According to MS0, Sc2Zr2Fe2Si3Ge [Cm] (remark: doubtful: it includes the strain energy of another functional's geometry) has an energy of mixing from ScZrFeGe2 and ScZrFeSi2 in the C2/m structure of 13.70 meV/atom.